Calculated properties

PBEsol run on O6 Si2 Ti1 in No. 21, Ta_{Ti} center, 1/4 substitution (remark: doubtful) finished: largest atomic spin magnetic moment = 0.237 μ_B
r2SCAN+D3(BJ) run on C1 Ge2 O2 in No. 119, nanosheet, layer count 5 finished: m_e* = 0.30 m_e
optB88-vdW run on Ge-I(001) surface, hydrogen-terminated film, 8.5 Å thick finished: calculated direct gap E_g,dir = 1.202 eV
PBE run on Ag1 Cu1 Zn2(110) surface in No. 123, thickness t = 4.3 Å finished: WF = 4.3 eV
PBE run on Ru2FeSi in Fm-3m, Pd substituting for Ru, 1 in 16 finished: unit cell dimension a = 5.917 Å, average distance from the dopant site to its 8 nearest neighbors = 2.606 Å, volume change per atom = 0.675 %
PBE run on Sn4Ge3 in C2/m finished: shortest interatomic distance = 2.862 Å
HSE06@PBE run on N4 O3 Si3 Y2(100) surface in No. 113, thickness t = 11.5 Å finished: E_vac − E_VBM = 5.4 eV
LDA run on As6 Ga5 In1(010) surface in No. 8, thickness t = 12.2 Å (remark: doubtful: it includes the strain energy of another functional's geometry) finished: γ_surf = 0.8 J/m^2
PBEsol run on CsCl-type IrAl(110) surface, thickness t = 4.2 Å finished: WF = 5.1 eV
HSE06 run on SnO in Pmn21, sheet, 4 layers finished: E_vac − E_CBM = 3.1 eV; vs experiment: SnO (P4/nmm): electron affinity = 3.8 eV (printed film about 4 nm thick, UPS)
LDA run on C1 Ge1 Si4(010) surface in No. 8, thickness t = 3.6 Å finished: E_vac − E_VBM = 5.2 eV
PBE run on La1 O6 Ru1 Sr2 in No. 148, V_{Sr}⁰ center, relative to the pure elements, supercell of 30 atoms (remark: not the ground state; doubtful: it includes the strain energy of another functional's geometry) finished: defect formation energy = 6.6 eV
PBEsol run on orthorhombic WTe₂, nanosheet, layer count 2 finished: electronic density of states near the Fermi level (within about 0.2 eV) = 0.195 states/eV per atom
PBEsol run on Ge1 Ni1 Pt1 Si1(100) surface in No. 31, thickness t = 3.5 Å finished: γ_surf = 1.4 J/m^2
PBEsol run on Al2 Ga1 N3 in No. 156, V_{Al}⁰ center (site 4 of 4), supercell of 48 atoms (remark: doubtful) finished: net spin magnetic moment per cell = 2.938 μ_B
PBEsol run on CoTiO3 in R-3, (0001) surface, 9.2 Å film finished: average nearest-neighbour interatomic distance = 1.879 Å, slab thickness d between the centres of the outermost atoms = 7.496 Å, shortest interatomic distance = 1.823 Å
PBEsol run on ordered In₀.₅Al₀.₅GaO₃ in No. 146 finished: average volume per atom = 10 Å³ per atom
PBE+D3 run on AlNO4 in P21, (100) surface, 11.6 Å film finished: γ_surf = -0.4 J/m^2
PBEsol run on GeSi5N8 in Pm, neutral N vacancy (site 3 of 8), 28-atom cell (remark: doubtful) finished: calculated largest energy gap near the Fermi level = 1.230 eV
r2SCAN run on Mo1 Na2 O4 in No. 141, F_{O} center, 1/16 substitution finished: net spin magnetic moment per cell = 1 μ_B, largest atomic spin magnetic moment = 0.715 μ_B
PBEsol run on Na2CuF4 in P21/c, (010) surface, 9.2 Å film finished: average nearest-neighbour interatomic distance = 1.997 Å, slab thickness d between the centres of the outermost atoms = 8.072 Å, shortest interatomic distance = 1.898 Å
r2SCAN run on δ′-NbN(101̄0) surface in No. 194, thickness t = 10.1 Å finished: γ_surf = 2.2 J/m^2
PBE run on Ta1 Ti1(110) surface in No. 221, thickness t = 9.3 Å finished: electronic density of states near the Fermi level (within about 0.2 eV) = 1.687 states/eV per atom
revPBE run on CuInO2 in P3m1, (11-20) surface, 6.9 Å film finished: electronic density of states near the Fermi level (within about 0.2 eV) = 0.675 states/eV per atom